Computed values

We ran PBEsol on the (100) facet of tetragonal hafnium iron germanide (HfFeGe) (P4/nmm, no. 129) (slab thickness = 9.6 Å) and found that its γ_surf is 2.40 J/m2.
We ran PBEsol on trigonal tristrontium dibismuthide (11-20) (P-3m1, no. 164) (slab thickness = 5.6 Å) and found that its CBM depth below vacuum is 2.90 eV.